Crystal  Symmetry  Theory  States at the Fermi level [per eV per atom]
WPt14Cu  P4/mmm  r²SCAN  1.09
Hf$_2$Pd$_3$Hg  P4mm  r²SCAN  0.37
Ta$_5$Mo$_2$  C2/m  r²SCAN  0.87
Cr(SO$_4$)$_2$Cl  C2/m  r2SCAN+U+rVV10  0.36
K$_3$LiU$_2$Te$_6$  C2/m  r2SCAN+rVV10  0.21
Li$_4$Hg$_4$In$_3$  P2/m  r²SCAN  0.32
Rh$_2$AgSn$_4$  R$\bar{3}$m  r²SCAN  0.38
Co2Ni3  C2/m  r²SCAN  0.99
In$_6$SnBi$_4$  P$\bar{6}$m2  r2SCAN+rVV10  0.44
Cu2SeS  P-4m2  r²SCAN  0.82
Sc$_3$Ru$_2$RhGa$_3$  P$\bar{6}$2m  r²SCAN  0.60
AgV$_4$Te$_8$  F$\bar{4}$3m  r2SCAN+rVV10  0.24
TiVCrMn  P4mm  r²SCAN  0.83
La$_2$Ni$_6$GaSi  C2/m  r²SCAN  0.66
TiV$_4$Fe$_5$  P4/mmm  r²SCAN  0.74
BaIn$_2$Sn$_8$  C2/m  r²SCAN  0.41
Ti$_2$CrPt$_2$CuAl$_2$  P$\bar{4}$m2  r²SCAN  0.35
Y5Ag2Si2  Cmce  r²SCAN  0.72
Ce$_5$Cu$_{19}$P$_{12}$  P31m  r²SCAN  0.48
W$_2$Mn$_3$Si  P6$_3$/mmc  r²SCAN  0.45
Nb5Pt  Cmmm  r²SCAN  0.76
La$_2$AlGe  P2$_1$/m  r²SCAN  0.37
ScGaAl2  P4/mmm  r²SCAN  0.30
Fe$_2$Si (diiron silicide)  P$\bar{3}$m1  r²SCAN  0.27
CeOsGe$_3$  I4mm  r²SCAN  0.56
Ir$_2$Cu$_2$Zn$_5$  P$\bar{1}$  r²SCAN  0.27
FePd$_8$Au$_3$  P$\bar{1}$  r²SCAN  0.57
Nb$_2$Au$_2$Al  Cmmm  r²SCAN  0.72
TaTe$_3$  P2$_1$/m  r2SCAN+rVV10  0.26
In$_3$Ga$_4$Sn$_2$  P$\bar{1}$  r²SCAN  0.38
TiCoCu  Cmcm  r²SCAN  0.76
CrAu$_3$  I4/mmm  r²SCAN  0.19